Calculated properties

isolated system of one neutral scandium atom and one neutral bromine atom, different orbitals for different spins, lowest state found / scalar-relativistic ωB97M-V (remark: unlike r2SCAN's) / net number of unpaired electrons at 1.1 Å: 2 / net number of unpaired electrons at 1.2 Å: 2 / net number of unpaired electrons at 1.3 Å: 0.00 / net number of unpaired electrons at 2 Å: 0.00 / net number of unpaired electrons at 2.2 Å: 0.00
CO on the Si-terminated (110) surface of Mo3Si / RPBE//rev-vdW-DF2 (remark: the same calculation in rev-vdW-DF2 missed its lab check on binding energies) / adsorption free energy in the harmonic approximation at 200 °C and 10 Pa: -0.14 eV / adsorption free energy in the harmonic approximation at 300 °C and 10 Pa: 0.09 eV / adsorption free energy in the harmonic approximation at 400 °C and 10 Pa: 0.32 eV
amorphous InGaZnO4 with a low mass density of 5.24 g cm⁻³, O atom (bonded to 2 In and 2 Zn; 3.13 Å from the defect) at interstitial H (charge -1; as H on metal; nearest metals In at 1.8 Å, In at 2.8 Å, Ga at 3.0 Å, Zn at 3.2 Å and In at 3.3 Å) / LAK on r²SCAN geometries (remark: such values missed their lab check; a learned potential made the glass; usually not the lowest form at this charge; includes a lasting rearrangement of the glass) / ¹⁷O QCC (C_Q): 5.13 MHz
cleavage of hydrogen from surface-bound CHNH2, with CNH2 and H both staying adsorbed, on tetragonal MoSi2(112) terminated by silicon / harmonic transition-state theory on optB88-vdW//rev-vdW-DF2 (remark: the same calculation in rev-vdW-DF2 missed its lab check on barriers; the surface itself rearranges) / log10 of the rate constant of the forward reaction in s⁻¹ at 200 °C: 4.3 / log10 of the rate constant of the forward reaction in s⁻¹ at 300 °C: 5.9 / log10 of the rate constant of the forward reaction in s⁻¹ at 400 °C: 7.1